Calculated properties

Li3Lu3Zn2Ag (space group P-62m, No. 189) was studied in DFT (PBEsol), where its elastic constant C33 equals 85.17 GPa, its elastic constant C44 equals 18.56 GPa, its highest zone-centre vibration of the computed cell equals 424.2 cm⁻¹, its energy of mixing from LiLuZn and LiLuAg in the P-62m structure equals 0.270 meV/atom, its Poisson's ratio (Hill average) equals 0.347 and its longitudinal speed of sound in a polycrystal equals 3.189 km/s.

CuAg (space group P6/mmm, No. 191) was studied in SOGGA, where its elastic constant C33 equals 179.1 GPa, its elastic constant C44 equals 24.50 GPa, its Poisson's ratio (Hill average) equals 0.358, its longitudinal speed of sound in a polycrystal equals 4.199 km/s, its transverse speed of sound in a polycrystal equals 1.977 km/s and its elastic Debye temperature equals 263.3 K.